When the gas-phase ligand exchange Co(tmeda)Cl2 + AlH(CH3)2 → CoH(tmeda)Cl + Al(CH3)2Cl (tmeda: tetramethylethylenediamine) is calculated with collision-limit rate theory on PBE0-D3(BJ)//ωB97X-D3(BJ) (remark: not checked against measurements; no saddle was found, and the real rate may be far lower), the log10 of an upper bound on the rate constant in cm³ molecule⁻¹ s⁻¹ (100 °C, high-pressure limit) is -10.4, the log10 of an upper bound on the rate constant in cm³ molecule⁻¹ s⁻¹ (200 °C, high-pressure limit) is -10.1, the log10 of an upper bound on the rate constant in cm³ molecule⁻¹ s⁻¹ (300 °C, high-pressure limit) is -9.9 and the log10 of an upper bound on the rate constant in cm³ molecule⁻¹ s⁻¹ (400 °C, high-pressure limit) is -9.7.
We ran collision-limit rate theory on PW6B95-D3(BJ)//ωB97X-D3(BJ) on the protolytic elimination of HF from Al(OH)<sub>2</sub>F + H<sub>2</sub>O to form Al(OH)<sub>3</sub> in the gas phase (remark: the same calculation in ωB97M-V missed its lab check on rates; no saddle was found, and the real rate may be far lower) and found that its log10 of an upper bound on the rate constant in cm³ molecule⁻¹ s⁻¹ (100 °C, high-pressure limit) is -16.5, its log10 of an upper bound on the rate constant in cm³ molecule⁻¹ s⁻¹ (200 °C, high-pressure limit) is -15.1, its log10 of an upper bound on the rate constant in cm³ molecule⁻¹ s⁻¹ (300 °C, high-pressure limit) is -14.2 and its log10 of an upper bound on the rate constant in cm³ molecule⁻¹ s⁻¹ (400 °C, high-pressure limit) is -13.5.
We ran collision theory for hard spheres 5 Å across on the abstraction TiBr<sub>4</sub>(g) + GeH<sub>3</sub>(g) → TiBr<sub>3</sub>(g) + GeH<sub>3</sub>Br(g) (remark: not checked against measurements; no saddle was found, and the real rate may be far lower) and found that its log10 of an upper bound on the rate constant in cm³ molecule⁻¹ s⁻¹ (100 °C, high-pressure limit) is -9.6, its log10 of an upper bound on the rate constant in cm³ molecule⁻¹ s⁻¹ (200 °C, high-pressure limit) is -9.5, its log10 of an upper bound on the rate constant in cm³ molecule⁻¹ s⁻¹ (300 °C, high-pressure limit) is -9.5 and its log10 of an upper bound on the rate constant in cm³ molecule⁻¹ s⁻¹ (400 °C, high-pressure limit) is -9.4.
When the gas-phase ligand exchange MnCp2 + AlCl3 → MnCpCl + AlCpCl2 is calculated with collision-limit rate theory on ωB97M-V//ωB97X-D3(BJ) (remark: not checked against measurements; no saddle was found, and the real rate may be far lower; a ground state's spin is unsure; one step's saddle wasn't found in DFT; the pair may be trapped as a complex), the log10 of an upper bound on the rate constant in cm³ molecule⁻¹ s⁻¹ (100 °C, high-pressure limit) is -9.9, the log10 of an upper bound on the rate constant in cm³ molecule⁻¹ s⁻¹ (200 °C, high-pressure limit) is -9.8, the log10 of an upper bound on the rate constant in cm³ molecule⁻¹ s⁻¹ (300 °C, high-pressure limit) is -9.7 and the log10 of an upper bound on the rate constant in cm³ molecule⁻¹ s⁻¹ (400 °C, high-pressure limit) is -9.6.
We ran collision theory for hard spheres 5 Å across on the gas-phase abstraction TaH3Cp2 + F → TaH2Cp2 + HF (remark: not checked against measurements; no saddle was found, and the real rate may be far lower) and found that its log10 of an upper bound on the rate constant in cm³ molecule⁻¹ s⁻¹ (100 °C, high-pressure limit) is -9.3, its log10 of an upper bound on the rate constant in cm³ molecule⁻¹ s⁻¹ (200 °C, high-pressure limit) is -9.2, its log10 of an upper bound on the rate constant in cm³ molecule⁻¹ s⁻¹ (300 °C, high-pressure limit) is -9.2 and its log10 of an upper bound on the rate constant in cm³ molecule⁻¹ s⁻¹ (400 °C, high-pressure limit) is -9.2.
When the homogeneous gas-phase protolytic reaction between RuClF(CO)3 and HF producing RuF2(CO)3 and HCl is calculated with collision-limit rate theory on CCSD(T)//ωB97X-D3(BJ) (remark: the same calculation in ωB97M-V missed its lab check on rates; no saddle was found, and the real rate may be far lower), the log10 of an upper bound on the rate constant in cm³ molecule⁻¹ s⁻¹ (100 °C, high-pressure limit) is -17.6, the log10 of an upper bound on the rate constant in cm³ molecule⁻¹ s⁻¹ (200 °C, high-pressure limit) is -15.9, the log10 of an upper bound on the rate constant in cm³ molecule⁻¹ s⁻¹ (300 °C, high-pressure limit) is -14.7 and the log10 of an upper bound on the rate constant in cm³ molecule⁻¹ s⁻¹ (400 °C, high-pressure limit) is -13.9.
We ran collision-limit rate theory on r2SCAN-D4//ωB97X-D3(BJ) on the protolytic elimination of HCl from In(CH<sub>3</sub>O)Cl<sub>2</sub> + CH<sub>3</sub>OH to form In(CH<sub>3</sub>O)<sub>2</sub>Cl in the gas phase (remark: the same calculation in ωB97M-V missed its lab check on rates; no saddle was found, and the real rate may be far lower) and found that its log10 of an upper bound on the rate constant in cm³ molecule⁻¹ s⁻¹ (100 °C, high-pressure limit) is -21.7, its log10 of an upper bound on the rate constant in cm³ molecule⁻¹ s⁻¹ (200 °C, high-pressure limit) is -19.3, its log10 of an upper bound on the rate constant in cm³ molecule⁻¹ s⁻¹ (300 °C, high-pressure limit) is -17.7 and its log10 of an upper bound on the rate constant in cm³ molecule⁻¹ s⁻¹ (400 °C, high-pressure limit) is -16.6.
We ran collision-limit rate theory on CCSD(T)//ωB97X-D3(BJ) on the vapor-phase ligand metathesis of ZrH<sub>2</sub>F<sub>2</sub> with AlH<sub>3</sub> giving ZrH<sub>3</sub>F and AlH<sub>2</sub>F (remark: not checked against measurements; no saddle was found, and the real rate may be far lower; the pair may be trapped as a complex) and found that its log10 of an upper bound on the rate constant in cm³ molecule⁻¹ s⁻¹ (100 °C, high-pressure limit) is -16.5, its log10 of an upper bound on the rate constant in cm³ molecule⁻¹ s⁻¹ (200 °C, high-pressure limit) is -14.8, its log10 of an upper bound on the rate constant in cm³ molecule⁻¹ s⁻¹ (300 °C, high-pressure limit) is -13.8 and its log10 of an upper bound on the rate constant in cm³ molecule⁻¹ s⁻¹ (400 °C, high-pressure limit) is -13.0.
We ran collision-limit rate theory on ωB97M-V//ωB97X-D3(BJ) on the vapor-phase ligand metathesis of HfH<sub>2</sub>F<sub>2</sub> with BH<sub>3</sub> giving HfH<sub>3</sub>F and BH<sub>2</sub>F (remark: not checked against measurements; no saddle was found, and the real rate may be far lower; the pair may be trapped as a complex) and found that its log10 of an upper bound on the rate constant in cm³ molecule⁻¹ s⁻¹ (100 °C, high-pressure limit) is -21.8, its log10 of an upper bound on the rate constant in cm³ molecule⁻¹ s⁻¹ (200 °C, high-pressure limit) is -19.1, its log10 of an upper bound on the rate constant in cm³ molecule⁻¹ s⁻¹ (300 °C, high-pressure limit) is -17.3 and its log10 of an upper bound on the rate constant in cm³ molecule⁻¹ s⁻¹ (400 °C, high-pressure limit) is -16.0.
We ran collision-limit rate theory on PBE0-D3(BJ)//ωB97X-D3(BJ) on the gas-phase protolysis MoO(NH2)Cl3 + NH3 → MoO(NH2)2Cl2 + HCl (remark: the same calculation in ωB97M-V missed its lab check on rates; no saddle was found, and the real rate may be far lower; a second search found a slower path, over a saddle) and found that its log10 of an upper bound on the rate constant in cm³ molecule⁻¹ s⁻¹ (100 °C, high-pressure limit) is -13.3, its log10 of an upper bound on the rate constant in cm³ molecule⁻¹ s⁻¹ (200 °C, high-pressure limit) is -12.6, its log10 of an upper bound on the rate constant in cm³ molecule⁻¹ s⁻¹ (300 °C, high-pressure limit) is -12.1 and its log10 of an upper bound on the rate constant in cm³ molecule⁻¹ s⁻¹ (400 °C, high-pressure limit) is -11.7.
We ran collision-limit rate theory on PW6B95-D3(BJ)//ωB97X-D3(BJ) on the gas-phase protolysis ScBrF2 + HF → ScF3 + HBr (remark: the same calculation in ωB97M-V missed its lab check on rates; no saddle was found, and the real rate may be far lower) and found that its log10 of an upper bound on the rate constant in cm³ molecule⁻¹ s⁻¹ (100 °C, high-pressure limit) is -9.3, its log10 of an upper bound on the rate constant in cm³ molecule⁻¹ s⁻¹ (200 °C, high-pressure limit) is -9.3, its log10 of an upper bound on the rate constant in cm³ molecule⁻¹ s⁻¹ (300 °C, high-pressure limit) is -9.3 and its log10 of an upper bound on the rate constant in cm³ molecule⁻¹ s⁻¹ (400 °C, high-pressure limit) is -9.2.
We ran collision theory for hard spheres 5 Å across on the gas-phase ligand exchange Cu(acac)2 + AlI3 → Cu(acac)I + Al(acac)I2 (acac: acetylacetonate) (remark: not checked against measurements; no saddle was found, and the real rate may be far lower) and found that its log10 of an upper bound on the rate constant in cm³ molecule⁻¹ s⁻¹ (100 °C, high-pressure limit) is -9.8, its log10 of an upper bound on the rate constant in cm³ molecule⁻¹ s⁻¹ (200 °C, high-pressure limit) is -9.7, its log10 of an upper bound on the rate constant in cm³ molecule⁻¹ s⁻¹ (300 °C, high-pressure limit) is -9.7 and its log10 of an upper bound on the rate constant in cm³ molecule⁻¹ s⁻¹ (400 °C, high-pressure limit) is -9.6.
We ran collision-limit rate theory on PBE0-D3(BJ)//ωB97X-D3(BJ) on the protolytic elimination of HI from TiHI<sub>3</sub> + H<sub>2</sub> to form TiH<sub>2</sub>I<sub>2</sub> in the gas phase (remark: the same calculation in ωB97M-V missed its lab check on rates; no saddle was found, and the real rate may be far lower; the pair may lose H2 instead) and found that its log10 of an upper bound on the rate constant in cm³ molecule⁻¹ s⁻¹ (100 °C, high-pressure limit) is -33.0, its log10 of an upper bound on the rate constant in cm³ molecule⁻¹ s⁻¹ (200 °C, high-pressure limit) is -27.5, its log10 of an upper bound on the rate constant in cm³ molecule⁻¹ s⁻¹ (300 °C, high-pressure limit) is -24.0 and its log10 of an upper bound on the rate constant in cm³ molecule⁻¹ s⁻¹ (400 °C, high-pressure limit) is -21.5.
When the gas-phase ligand exchange Ti(CH3)Cl3 + AlI3 → Ti(CH3)Cl2I + AlClI2 is calculated with collision-limit rate theory on PBE0-D3(BJ)//ωB97X-D3(BJ) (remark: not checked against measurements; no saddle was found, and the real rate may be far lower), the log10 of an upper bound on the rate constant in cm³ molecule⁻¹ s⁻¹ (100 °C, high-pressure limit) is -9.9, the log10 of an upper bound on the rate constant in cm³ molecule⁻¹ s⁻¹ (200 °C, high-pressure limit) is -9.8, the log10 of an upper bound on the rate constant in cm³ molecule⁻¹ s⁻¹ (300 °C, high-pressure limit) is -9.7 and the log10 of an upper bound on the rate constant in cm³ molecule⁻¹ s⁻¹ (400 °C, high-pressure limit) is -9.7.
We ran collision-limit rate theory on PBE0-D3(BJ)//ωB97X-D3(BJ) on the gas-phase ligand exchange TaH3I2 + BH3 → TaH4I + BH2I (remark: not checked against measurements; no saddle was found, and the real rate may be far lower; the pair may be trapped as a complex) and found that its log10 of an upper bound on the rate constant in cm³ molecule⁻¹ s⁻¹ (100 °C, high-pressure limit) is -25.3, its log10 of an upper bound on the rate constant in cm³ molecule⁻¹ s⁻¹ (200 °C, high-pressure limit) is -21.7, its log10 of an upper bound on the rate constant in cm³ molecule⁻¹ s⁻¹ (300 °C, high-pressure limit) is -19.3 and its log10 of an upper bound on the rate constant in cm³ molecule⁻¹ s⁻¹ (400 °C, high-pressure limit) is -17.7.
When the vapor-phase ligand metathesis of MoH(O)<sub>2</sub>Br with BH<sub>3</sub> giving MoH<sub>2</sub>(O)<sub>2</sub> and BH<sub>2</sub>Br is calculated with collision-limit rate theory on PBE0-D3(BJ)//ωB97X-D3(BJ) (remark: not checked against measurements; no saddle was found, and the real rate may be far lower; the pair may be trapped as a complex), the log10 of an upper bound on the rate constant in cm³ molecule⁻¹ s⁻¹ (100 °C, high-pressure limit) is -18.1, the log10 of an upper bound on the rate constant in cm³ molecule⁻¹ s⁻¹ (200 °C, high-pressure limit) is -16.2, the log10 of an upper bound on the rate constant in cm³ molecule⁻¹ s⁻¹ (300 °C, high-pressure limit) is -14.9 and the log10 of an upper bound on the rate constant in cm³ molecule⁻¹ s⁻¹ (400 °C, high-pressure limit) is -14.0.
When the vapor-phase ligand metathesis of WOF<sub>4</sub> with AlI<sub>3</sub> giving WOF<sub>3</sub>I and AlFI<sub>2</sub> is calculated with collision-limit rate theory on PW6B95-D3(BJ)//ωB97X-D3(BJ) (remark: not checked against measurements; no saddle was found, and the real rate may be far lower), the log10 of an upper bound on the rate constant in cm³ molecule⁻¹ s⁻¹ (100 °C, high-pressure limit) is -9.8, the log10 of an upper bound on the rate constant in cm³ molecule⁻¹ s⁻¹ (200 °C, high-pressure limit) is -9.8, the log10 of an upper bound on the rate constant in cm³ molecule⁻¹ s⁻¹ (300 °C, high-pressure limit) is -9.7 and the log10 of an upper bound on the rate constant in cm³ molecule⁻¹ s⁻¹ (400 °C, high-pressure limit) is -9.7.
We ran collision-limit rate theory on CCSD(T)//ωB97X-D3(BJ) on the gas-phase protolysis CuI + CH3CH(CH3)OH → Cu(CH3CH(CH3)O) + HI (remark: the same calculation in ωB97M-V missed its lab check on rates; no saddle was found, and the real rate may be far lower; the pair may be trapped as a complex) and found that its log10 of an upper bound on the rate constant in cm³ molecule⁻¹ s⁻¹ (100 °C, high-pressure limit) is -32.0, its log10 of an upper bound on the rate constant in cm³ molecule⁻¹ s⁻¹ (200 °C, high-pressure limit) is -27.4, its log10 of an upper bound on the rate constant in cm³ molecule⁻¹ s⁻¹ (300 °C, high-pressure limit) is -24.4 and its log10 of an upper bound on the rate constant in cm³ molecule⁻¹ s⁻¹ (400 °C, high-pressure limit) is -22.3.
We ran collision-limit rate theory on PW6B95-D3(BJ)//ωB97X-D3(BJ) on the gas-phase ligand exchange Ti(CH3)F3 + Al(CH3)3 → Ti(CH3)2F2 + Al(CH3)2F (remark: not checked against measurements; no saddle was found, and the real rate may be far lower) and found that its log10 of an upper bound on the rate constant in cm³ molecule⁻¹ s⁻¹ (100 °C, high-pressure limit) is -9.7, its log10 of an upper bound on the rate constant in cm³ molecule⁻¹ s⁻¹ (200 °C, high-pressure limit) is -9.6, its log10 of an upper bound on the rate constant in cm³ molecule⁻¹ s⁻¹ (300 °C, high-pressure limit) is -9.5 and its log10 of an upper bound on the rate constant in cm³ molecule⁻¹ s⁻¹ (400 °C, high-pressure limit) is -9.5.
We ran collision-limit rate theory on PW6B95-D3(BJ)//ωB97X-D3(BJ) on the formation of Y(SiCl<sub>3</sub>)Cl<sub>2</sub> from YCl<sub>3</sub> and SiCl<sub>2</sub> via gas-phase insertion (remark: the same calculation in ωB97M-V missed its lab check on rates; no saddle was found, and the real rate may be far lower; a species has a lower isomer; may be far slower at low pressure; the bond is only partly broken in the product) and found that its log10 of an upper bound on the rate constant in cm³ molecule⁻¹ s⁻¹ (100 °C, high-pressure limit) is -9.6, its log10 of an upper bound on the rate constant in cm³ molecule⁻¹ s⁻¹ (200 °C, high-pressure limit) is -9.5, its log10 of an upper bound on the rate constant in cm³ molecule⁻¹ s⁻¹ (300 °C, high-pressure limit) is -9.5 and its log10 of an upper bound on the rate constant in cm³ molecule⁻¹ s⁻¹ (400 °C, high-pressure limit) is -9.4.
When the gas-phase ligand exchange GaF3 + In(CH3)3 → Ga(CH3)F2 + In(CH3)2F is calculated with collision theory for hard spheres 5 Å across (remark: not checked against measurements; no saddle was found, and the real rate may be far lower; the pair may be trapped as a complex), the log10 of an upper bound on the rate constant in cm³ molecule⁻¹ s⁻¹ (100 °C, high-pressure limit) is -9.6, the log10 of an upper bound on the rate constant in cm³ molecule⁻¹ s⁻¹ (200 °C, high-pressure limit) is -9.5, the log10 of an upper bound on the rate constant in cm³ molecule⁻¹ s⁻¹ (300 °C, high-pressure limit) is -9.5 and the log10 of an upper bound on the rate constant in cm³ molecule⁻¹ s⁻¹ (400 °C, high-pressure limit) is -9.5.
When the gas-phase abstraction SiH(N(CH3)2)3 + Br → SiH(N(CH2)(CH3))(N(CH3)2)2 + HBr is calculated with collision-limit rate theory on r2SCAN-D4//ωB97X-D3(BJ) (remark: no saddle was found, and the real rate may be far lower), the log10 of an upper bound on the rate constant in cm³ molecule⁻¹ s⁻¹ (100 °C, high-pressure limit) is -9.5, the log10 of an upper bound on the rate constant in cm³ molecule⁻¹ s⁻¹ (200 °C, high-pressure limit) is -9.5, the log10 of an upper bound on the rate constant in cm³ molecule⁻¹ s⁻¹ (300 °C, high-pressure limit) is -9.4 and the log10 of an upper bound on the rate constant in cm³ molecule⁻¹ s⁻¹ (400 °C, high-pressure limit) is -9.4.
We ran collision theory for hard spheres 5 Å across on the gas-phase oxidative-addition pathway from Ru(CH<sub>2</sub>CHCHCH<sub>2</sub>)(CO)<sub>2</sub> + HBr to RuH(CH<sub>2</sub>CHCHCH<sub>2</sub>)Br(CO)<sub>2</sub> (remark: not checked against measurements; no saddle was found, and the real rate may be far lower; may be far slower at low pressure) and found that its log10 of an upper bound on the rate constant in cm³ molecule⁻¹ s⁻¹ (100 °C, high-pressure limit) is -9.5, its log10 of an upper bound on the rate constant in cm³ molecule⁻¹ s⁻¹ (200 °C, high-pressure limit) is -9.5, its log10 of an upper bound on the rate constant in cm³ molecule⁻¹ s⁻¹ (300 °C, high-pressure limit) is -9.4 and its log10 of an upper bound on the rate constant in cm³ molecule⁻¹ s⁻¹ (400 °C, high-pressure limit) is -9.4.
We ran collision-limit rate theory on CCSD(T)//ωB97X-D3(BJ) on the vapor-phase ligand metathesis of TiHF<sub>3</sub> with AlH<sub>3</sub> giving TiH<sub>2</sub>F<sub>2</sub> and AlH<sub>2</sub>F (remark: not checked against measurements; no saddle was found, and the real rate may be far lower; one step's saddle wasn't found in DFT) and found that its log10 of an upper bound on the rate constant in cm³ molecule⁻¹ s⁻¹ (100 °C, high-pressure limit) is -12.2, its log10 of an upper bound on the rate constant in cm³ molecule⁻¹ s⁻¹ (200 °C, high-pressure limit) is -11.4, its log10 of an upper bound on the rate constant in cm³ molecule⁻¹ s⁻¹ (300 °C, high-pressure limit) is -10.8 and its log10 of an upper bound on the rate constant in cm³ molecule⁻¹ s⁻¹ (400 °C, high-pressure limit) is -10.5.